gas-phase reaction InMe3(SMe2) → InMe3 + Me2S by PBE0-D3(BJ) => length of the In-S bond to the dissociating ligand before dissociation 2.789 angstrom, total Wiberg-Mayer bond order to the leaving ligand 0.38, k_rel (relaxed force constant) of the bond undergoing dissociation 37 N/m, total Bader charge of the departing ligand in the reactant complex 0.10 e, electronic dissociation energy to unrelaxed fragments 68 kJ mol⁻¹